DFT results

* Mg_6/m-HfO2(-111) (clean surface), most stable configuration found, no reaction with the surface: GGA-PBEsol (remark: the same calculation in r2SCAN+rVV10 missed its lab check; a larger cell may hold a lower, longer shape; rests on an intact structure that is metastable against reacting with the surface) energy gain per atom on clustering of isolated adatoms (positive if clustering is favorable) 0.29 eV, binding energy of one atom to the rest of the adsorbed cluster, relative to an isolated adatom (positive if bound) 0.02 eV
* Mn 4-atom cluster supported on TiN(111) with a complete O layer occupying the next layer of N sites, most stable configuration found, no reaction with the surface: r2SCAN+rVV10 (remark: this method missed its lab check; an idealized termination) energy gain per atom on clustering of isolated adatoms (positive if clustering is favorable) -0.02 eV, binding energy of one atom to the rest of the adsorbed cluster, relative to an isolated adatom (positive if bound) -0.08 eV, average energy per atom needed to remove all atoms of the cluster from the surface to vacuum as free atoms 2.70 eV, ΔE of fission into supported clusters of size 2 and 2 0.15 eV